Calculated properties

- Ni₂La₂GeAs (P6̄m2), Sr incorporated on the La sublattice, 1 in 8: DFT-PBEsol density of states N(E) averaged over approximately EF ± 0.4 eV 0.729 states/eV per atom
- ordered In₀.₂Al₀.₈As₀.₈Sb₀.₂ (R3m): DFT-PBEsol K0 64 GPa
- ordered In₀.₂₅Ga₀.₇₅Te₀.₇₅S₀.₂₅ (Cm): rev-vdW-DF2 V/N 30 A^3/atom
- C40 tantalum digermanide (P6₄22), (0001)-oriented surface, 11.2 Å film: DFT-r2SCAN surface energy σ 1.9 J m⁻²
- In₃WTi₄ (P4/mmm), neutral In vacancy defect (13-fold site), 32-atom cell, from the pure elements: DFT-PBEsol formation enthalpy 2.0 eV
- yttrium tetraboride (YB₄) (P4/mbm), In incorporated on the Y sublattice, 1 in 8: DFT-HSE06 substitution energy 5.7 eV
- AuNi₂Pd₉ (P4/mmm), neutral antisite Pd on the Au sublattice, 48-atom cell, from the pure elements: DFT-PBEsol formation enthalpy 0.2 eV
- InSr₂SbO₆ (P2₁/c), neutral antisite In on the Sb sublattice, 40-atom cell, from the pure elements: DFT-r2SCAN (remark: doubtful) formation enthalpy 4.5 eV
- D022 Ni₃Ta (I4/mmm), (100)-oriented surface, 5.4 Å film: r²SCAN+rVV10 surface energy σ 3.4 J m⁻²
- ordered Cs₀.₂₅Rb₀.₇₅AuO (Imm2): MACE-MPA-0 (machine-learned potential) formation energy -0.9 eV/atom
- AlSiO₃ (P3̄1m), (101̄0)-oriented surface, 8.2 Å film: DFT-HSE06 theoretical Eg^dir 5.109 eV
- CrNb₂TaN₂ (P4/nmm), (100)-oriented surface, 7.6 Å film: DFT-r2SCAN (remark: doubtful) vacuum work function 3.7 eV
- Cd2OS (I-42d), (110) surface, 7.7 Å film: DFT (LDA) ionization energy 6.0 eV
- Ni₂Co₃Fe (P3m1): SevenNet-0 (machine-learned potential) K0 123 GPa
- NiPdF₆ (R3̄), (101̄0)-oriented surface, 4.3 Å film: DFT-PBEsol vacuum work function 8.0 eV
- WAg₂Se₄ (I4̄2m): vdW-DF3-opt1 me* 1.19 m₀